Calculations on RuNO₂F₆ [Cmmm] (at 3 GPa) with rVV10 (remark: doubtful: it relaxed to a cell whose proportions differ from the given one's by over 8%) yield a lowest optical phonon frequency at Γ (imaginary shown as negative) of -36.30 1/cm.
With PET-OMat-S (machine-learned potential), we obtain for Pt₃Cd [P-6m2] a GH of 41.28 GPa, an E_Hill of 115.3 GPa, an elastic tensor component C11 of 239.1 GPa, an elastic tensor component C12 of 153.4 GPa, an elastic tensor component C13 of 147.7 GPa and an elastic tensor component C33 of 299.5 GPa.
Calculations on Ba₂Sc₂O₅ [P4/mmm] with DFT (r2SCAN) yield a lowest optical phonon frequency at Γ (imaginary shown as negative) of 77.72 1/cm, an ε∞ (isotropic average) of 4.143 and a long-wavelength index of refraction (isotropic average) of 2.035.
As measured, Hf3N4 (cubic (c-Hf3N4), I-43d) has a band gap of 1.8 eV. Calculations on hafnium(IV) nitride (Hf₃N₄) [C2/m] with hybrid DFT (HSE06) yield a calculated minimum direct energy gap of 1.940 eV.
Calculations on SrPtCuZn [R3m] with DFT (r2SCAN) (remark: without LO-TO splitting) yield a highest optical phonon frequency at Γ of 221 1/cm.
Calculations on AgLiSn2Br6 [R3] with DD-RSH-CAM yield a calculated minimum direct energy gap of 4.454 eV.
With DFT (PBEsol), we obtain for PtRuCuAl [P4₂/mmc] a lowest optical phonon frequency at Γ (imaginary shown as negative) of 77.77 1/cm.
Calculations on Na₂YScSe₃S [Pm] with DFT (PBEsol) yield a bulk modulus B of 45 GPa.
Calculations on VRuIrPt [Pmmm] with PBEsol+SOC yield a density of states within about 0.2 eV of the Fermi energy of 0.561 states/eV per atom.
Calculations on IrSbSe [Pmn2₁] with DFT (PBEsol) yield an enthalpy of formation of -0.44 eV atom⁻¹.
With DFT-LDA, we obtain for TaCr₂SiC₄ [P3m1] (at 4.5 GPa) a magnetic moment per atom of 0.24 μ_B/atom.
With SCAN+rVV10, we obtain for VInSbF₆ [P3] a conduction-band effective mass of 0.79 mₑ.
With DFT (r2SCAN), we obtain for InGaAl2N4 [I-42m] (+2.4% biaxial strain in the (001) plane, other dimensions held) a nearest-neighbor distance averaged over all atoms of 1.975 angstrom, a minimum distance from Al to its nearest neighbors of 1.942 angstrom and a largest Al–ligand distance in the first coordination shell of 1.942 angstrom.
Calculations on PbSnSeTe [R3m] with DFT (PBEsol) (remark: without LO-TO splitting) yield a highest optical phonon frequency at Γ of 122 1/cm.
With DFT (r2SCAN), we obtain for ZnGa₄P₄S [R3m] (+1.5% biaxial strain in the (11-20) plane, other dimensions held) a nearest-neighbor distance averaged over all atoms of 2.358 angstrom, a minimum distance from S to its nearest neighbors of 2.340 angstrom and a largest S–ligand distance in the first coordination shell of 2.423 angstrom.
Calculations on Ba₂NCl [R-3m] with PET-OMAD-S (machine-learned potential) (remark: without LO-TO splitting) yield a highest optical phonon frequency at Γ of 307 1/cm.